Computed values

As measured, LiI (Fm-3m) has an ionisation energy of 7.3 eV (photoemission threshold). According to r²SCAN+rVV10, LiI(110) surface (Fm3̄m) (t_film = 4.2 Å) has a VBM depth below vacuum of 6.28 eV.
At the HSE06 level, Re_Sc in zircon-type VScO₄ (I4₁/amd) (site fraction 1/6) (remark: doubtful: it includes the strain energy of another functional's geometry) shows a substitution energy E_sub of 8.97 eV.